Calculated properties

bare W(110), C atom (bonded to H and 2 C, and to 3 W of the surface) of intact adsorbed Ru(EtCp)2, coverage 0.88 per nm² by r²SCAN ΔSCF on r²SCAN+rVV10 geometries (remark: not checked against measurements; partly dissociated, with a bond stretched by over 18%) → C 1s core-level shift (CLS), vacuum-aligned by adding the adsorbate-free surface's work function, referenced to C bonded to H, 2 C and Ru in an isolated Ru(EtCp)2 molecule (heavy-neighbour distances 1.43, 1.43 and 2.18 Å) -0.40 eV
ZnMgSe2 (#115), Hf_{Mg}, an ordered alloy by DD-RSH-CAM → closest hafnium–selenium distance, charge state -1 2.59 angstrom, distance of the Hf atom from the lattice site, charge -1 0.44 angstrom
P substituting for Si at the (111) twin boundary in MnP-type NiSi, most stable site, one solute atom per 1.14 nm² by DFT-r2SCAN → minimum P-Ni distance from the solute 2.20 angstrom, minimum P-Si distance from the solute 2.20 angstrom, net Bader charge of the P solute -0.80 e, volume of the Voronoi polyhedron around the P solute 12.4 Å3
Ga2O3 (amorphous), O atom (bonded to 3 Ga at 1.86 to 1.95 Å), defect-free, quenched sample 5 by LAK on r²SCAN geometries (remark: such values missed their lab check; a learned potential made the glass) → ¹⁷O C_Q 4.99 MHz
α-cristobalite SiO2 (101) with silanol number α_OH = 4.9 nm⁻² (single silanols), N atom (in C7H17HfN2O2; bonded to 2 C and Hf; one of 2 alike) of the adsorbed product of the step O-Hf(NEtMe)3* + HCOOH → O-Hf(NEtMe)2(O2CH)* + HNEtMe (earlier: Hf(NEtMe)4 binds at O-H and loses NEtMe as HNEtMe), coverage 0.61 per nm² by r²SCAN on r²SCAN+rVV10 geometries (remark: the product may have lower forms) → initial-state Bader charge of N (no core hole) -1.26 e, Bader charge of N with the core hole (hole charge included) -1.18 e, Bader electron gain ΔN of the adsorbate in response to core ionization (overestimates the transferred charge) 0.12
4H-SiC, Cl_{C}–F_{i} pair, 4H polytype, charge -1, spin 1/2, on the hexagonal site of C, about C1 symmetry, nucleus: C with 4 Si at 1.84 to 1.89 Å, 1.84 Å from the atom with the most spin by DD-PBE0 on HSE06 geometries → carbon-13 contact hyperfine coupling 21.5 MHz, dipolar ¹³C hyperfine coupling constant T (A∥ = a_iso + 2T) 2.38 MHz, Voronoi spin population of the atom 0.029 electrons
reaction Rh(cyclo[CCH2CH2CHCHCH2CH2CH])(Cp)* → Rh(Cp)* + cyclo[CCH2CH2CHCHCH2CH2CH]* on Rh(100) by r²SCAN+rVV10//rev-vdW-DF2 (remark: the same calculation in rev-vdW-DF2 missed its lab check; an adsorbate's ring lies on the surface, and has nearly left its metal; the barrier may be too low, as DFT didn't follow the whole path; the barrier may be far too high, as the path may not begin at the reactant's lowest pose) → intrinsic activation energy of the surface step, from the adsorbed reactant 0.94 eV
H3PO4-mediated Si–N bond cleavage in the Si(OH)3-NHSiH3 cluster model of SiN_x in water, 1 further explicit water, etchant at 1 mol/L, associative path by PBE0-D3(BJ)/SMD//B3LYP-D4 (remark: this method missed its lab check) → relative Gibbs energy of the pre-reactive complex (25 °C, separated reactants as zero) 7.1 kJ/mol, Gibbs free energy of the first transition state (Si-O bond formation) relative to the separated reactants at 25 °C 32.2 kJ/mol, ΔG(INT) vs. separated reactants (adduct, 25 °C) -6.5 kJ/mol, relative free energy of TS2 at 25 °C (Si-N cleavage, separated reactants taken as zero) 13.1 kJ/mol, relative Gibbs energy of the post-reaction complex (25 °C, separated reactants as zero) -44.7 kJ/mol